Calculations on NaPbPdF6 in P42nm with r²SCAN yield a per-atom electron population of the occupied F(2p) states of 5.6 and a fluorine 2p band centre (filled states only, valence band top at zero) of -3.87 eV. Calculations on Cu6AuGa2 in Immm with r²SCAN yield a per-atom electron population of the occupied Ga(4p) states of 2.7 and a centroid of the occupied Ga 4p PDOS (E_F = 0) of -3.74 eV. With r2SCAN+rVV10, we obtain for Ba2Sc2Sb2S in I4/mmm, tetragonal a per-atom electron population of the occupied Ba(5p) states of 6.0, a centroid of the occupied Ba 5p PDOS (E_F = 0) of -14.54 eV, a per-atom electron population of the occupied Sc(3d) states of 1.9, a centroid of the occupied Sc 3d PDOS (E_F = 0) of -2.77 eV, a per-atom electron population of the occupied Sb(5s) states of 1.7 and a centroid of the occupied Sb 5s PDOS (E_F = 0) of -9.58 eV. Calculations on DyVB4 in Pbam with r²SCAN yield a per-atom electron population of the occupied Dy(5d) states of 2.1, a centroid of the occupied Dy 5d PDOS (E_F = 0) of -3.61 eV, a per-atom electron population of the occupied V(3d) states of 3.8, a centroid of the occupied V 3d PDOS (E_F = 0) of -2.21 eV, a per-atom electron population of the occupied B(2p) states of 2.5 and a centroid of the occupied B 2p PDOS (E_F = 0) of -4.07 eV. With r²SCAN, we obtain for calcium tantalum boride (CaTaB4) in P6/mmm, hexagonal a per-atom electron population of the occupied Ta(5d) states of 3.8, a centroid of the occupied Ta 5d PDOS (E_F = 0) of -4.31 eV, a per-atom electron population of the occupied B(2p) states of 2.6 and a centroid of the occupied B 2p PDOS (E_F = 0) of -4.55 eV. Calculations on C5H7NO in P21/c, monoclinic with r2SCAN+rVV10 yield a per-atom electron population of the occupied C(2p) states of 2.6, a carbon 2p band centre (filled states only, valence band top at zero) of -5.01 eV, a per-atom electron population of the occupied H(1s) states of 0.6, a hydrogen 1s band centre (filled states only, valence band top at zero) of -5.90 eV, a per-atom electron population of the occupied O(2p) states of 4.7 and an oxygen 2p band centre (filled states only, valence band top at zero) of -3.33 eV. Calculations on cadmium scandium fluoride (CdScF5) in C2/c, monoclinic with r²SCAN yield a per-atom electron population of the occupied Cd(4d) states of 9.9, a cadmium 4d band centre (filled states only, valence band top at zero) of -4.45 eV, a per-atom electron population of the occupied Sc(3d) states of 1.0, a scandium 3d band centre (filled states only, valence band top at zero) of -2.35 eV, a per-atom electron population of the occupied F(2p) states of 5.7 and a fluorine 2p band centre (filled states only, valence band top at zero) of -1.57 eV. Calculations on the Ca-Fe-In compound CaFe2In3 in Cmcm, orthorhombic with r²SCAN yield a per-atom electron population of the occupied Fe(3d) states of 6.7, a centroid of the occupied Fe 3d PDOS (E_F = 0) of -2.56 eV, a per-atom electron population of the occupied In(5s) states of 1.2, a centroid of the occupied In 5s PDOS (E_F = 0) of -6.02 eV, a per-atom electron population of the occupied In(5p) states of 2.6 and a centroid of the occupied In 5p PDOS (E_F = 0) of -2.97 eV. With r²SCAN, we obtain for hafnium copper germanide (Hf4CuGe) in I422, tetragonal a per-atom electron population of the occupied Ge(4p) states of 3.2 and a centroid of the occupied Ge 4p PDOS (E_F = 0) of -3.19 eV. Calculations on the Nb-Fe-Pt compound Nb2FePt in P4/mmm, tetragonal with r²SCAN yield a per-atom electron population of the occupied Nb(4d) states of 4.3, a centroid of the occupied Nb 4d PDOS (E_F = 0) of -2.50 eV, a per-atom electron population of the occupied Fe(3d) states of 6.7, a centroid of the occupied Fe 3d PDOS (E_F = 0) of -2.25 eV, a per-atom electron population of the occupied Pt(5d) states of 8.9 and a centroid of the occupied Pt 5d PDOS (E_F = 0) of -3.94 eV. With r2SCAN+rVV10, we obtain for francium bismuth indium iodide (Fr2BiInI6) in Fm-3m, cubic a per-atom electron population of the occupied I(5p) states of 5.4 and an iodine 5p band centre (filled states only, valence band top at zero) of -3.21 eV. With r²SCAN, we obtain for barium ruthenium fluoride (BaRuF6) in P-1, triclinic a per-atom electron population of the occupied Ba(5p) states of 6.0, a barium 5p band centre (filled states only, valence band top at zero) of -11.49 eV, a per-atom electron population of the occupied Ru(4d) states of 5.6, a ruthenium 4d band centre (filled states only, valence band top at zero) of -4.08 eV, a per-atom electron population of the occupied F(2p) states of 5.6 and a fluorine 2p band centre (filled states only, valence band top at zero) of -4.78 eV.